First-principles data

With MACE-MPA-0 (machine-learned potential), we obtain for ordered Mg₀.₅Cd₀.₅O (R3m) a volume of 14.5 Å³ per atom.
Calculations on the La-Co-Pd compound LaCo₃Pd₂ (Cmmm) (-1% [010] uniaxial strain) with PBEsol yield a volume of 15.6 Å³ per atom.